First-principles data

wurtzite GaP, (11-20) slab, 7.7 Å thick film; optB88-vdW; electron affinity 3.89 eV [observed: GaP (F-43m): electron affinity = 4 eV (300 K)]